Task: estimate the LAK on r²SCAN geometries result for a Ga atom (bonded to 4 O; 3.59 Å from the defect) at an O vacancy holding one H (charge +1; as H on metal; the missing O was bonded to 3 In and 1 Ga; nearest metals In at 2.2 Å, Ga at 2.3 Å, In at 2.3 Å, In at 2.7 Å and Ga at 3.6 Å) in amorphous InGaZnO4 (remark: such values missed their lab check; a learned potential made the glass).
Answer: ⁷¹Ga quadrupolar coupling constant C_Q -9.3 MHz